DFT results

Task: estimate the BEEF-vdW on rescaled rev-vdW-DF2 geometries result for interstitial N in the subsurface of Sc-terminated ScSi(010) (c shortest, b longest, 1.7 N atoms per nm², ground-state site at depth from 2.15 to 4.3 Å) (remark: the same calculation in rev-vdW-DF2 missed its lab check on pure metals; run without spin, though it may be magnetic; reference state: run without spin, though it may be magnetic).
Answer: energy relative to N on the surface -0.07 eV

Task: estimate the rev-vdW-DF2 result for subsurface interstitial N under the Si-terminated NbSi2(10-12) surface (the most weakly bound atom of an adsorbed layer of 4.9 N atoms/nm² (5 per cell), with the others left on the surface, most stable site up to 2.15 Å deep) (remark: this method missed its lab check on pure metals).
Answer: energy relative to N on the surface 0.52 eV

Q: What does RPBE on rescaled rev-vdW-DF2 geometries give for subsurface interstitial N in stepped Ru(10-15) (4.9 N/nm² adlayer (5 per cell), weakest-bound atom placed in its most stable position at most 2.15 Å beneath the surface, all others adsorbed) (remark: the same calculation in rev-vdW-DF2 missed its lab check on pure metals)?
A: The energy relative to N on the surface is 1.28 eV.

Task: estimate the RPBE on rescaled rev-vdW-DF2 geometries result for subsurface interstitial N under the Co/Si-terminated CoSi(100) surface (1.3 N atoms/nm², most stable site up to 2.15 Å deep) (remark: the same calculation in rev-vdW-DF2 missed its lab check on pure metals).
Answer: energy relative to N on the surface 1.71 eV